Calculated properties

Task: estimate the r²SCAN result for YCu4Al8 [I4/mmm] (-1.5% biaxial strain in the (001) plane).
Answer: near-Fermi-level density of states (DOS, window half-width ≈ 0.4 eV) 0.233 states/eV per atom

Q: What does revPBE give for MnZn3 [P4/mmm] (+2.25% biaxial strain in the (100) plane, other dimensions held)?
A: The net spin moment is 0.0 μ_B/atom.